Calculated properties

* Gd5Sb3 (P6_3/mcm), neutral antimony interstitial, 32-atom cell, Gd-rich: r2SCAN E_form 0.93 eV
* Ba4BiI5 (Immm), neutral barium vacancy (7-fold site), 30-atom cell, from the pure elements: r2SCAN E_form 4.43 eV
* La3SbO7 (Cmcm), neutral hydrogen at an interstitial site, 44-atom cell, from the pure elements: HSE06 E_form 1.67 eV
* SrPt3Ga2 (P6/mmm), neutral hydrogen at an interstitial site, 36-atom cell, from the pure elements: MACE-MPA-0 (machine-learned potential) E_form 0.18 eV
* TaPdZn2 (P4/mmm), neutral palladium vacancy, 32-atom cell, from the pure elements: MACE-MPA-0 (machine-learned potential) E_form 1.54 eV
* Hf4S3Se3Te2 (P3m1), neutral hafnium vacancy (site 3 of 4), 36-atom cell, from the pure elements: LDA (remark: doubtful: it includes the strain energy of another functional's geometry) E_form 4.48 eV
* Ac2PH2Br (P-3m1), neutral actinium vacancy, 24-atom cell, from the pure elements: HSE06 (remark: doubtful: it includes the strain energy of another functional's geometry) E_form 7.45 eV
* Hf5Ge4 (P6_3/mcm), neutral germanium vacancy (8-fold site), 36-atom cell, Ge-rich: MACE-MPA-0 (machine-learned potential) E_form 0.67 eV